We ran mBEEF on a slab model of the (110) surface of AgAu₈ (parent-cubic {100} orientation, with a thickness of about 12 Å) and found that its density of states N(E) averaged over approximately E_F ± 0.2 eV is 0.305 states/eV per atom.

When the (1 0 0) facet of CuAg₄ (P4/nmm) (8.6-Å-thick slab) is calculated with HSE06 (remark: doubtful: it includes the strain energy of another functional's geometry), the γ_surf is 0.99 J/m².

When a neutral missing W atom (site 1 of 3) in W₃Nb₂TaC₃ (P3m1) (36-atom simulation cell, with respect to the elemental phases) is calculated with HSE06 (remark: doubtful: it includes the strain energy of another functional's geometry), the formation energy E_f is 3.78 eV.

We ran PET-OMat-S (machine-learned potential) on the (1 1 1) facet of Zn₂Ni₆N (Fm3̄m) (16.6-Å-thick slab) and found that its γ_surf is 1.67 J/m².

When NiCu₂O₃ (Pmmn) is calculated with GGA-PBEsol (remark: not the ground state), the unit cell dimension a is 3.947 Å, the lattice constant b is 9.347 Å, the lattice constant c is 3.139 Å, the density is 6.704 g/cm^3, the mean nearest-neighbour distance is 1.929 Å and the minimum interatomic distance is 1.893 Å.

When a 2D slab of Sb₆SeTe₈ (C2/m) (layer count 2) is calculated with HSE06+D3, the computed lowest direct bandgap is 0.762 eV.

We ran LDA on the (1 1 0) facet of AlNiRuMn (F4̄3m) (8.2-Å-thick slab) and found that its computed bandgap is 0.00 eV.

When the (001) surface of WMo6 (I4/mmm) (11.0 Å film) is calculated with HISS (remark: doubtful: it includes the strain energy of another functional's geometry), the γ_surf is 4.13 J/m².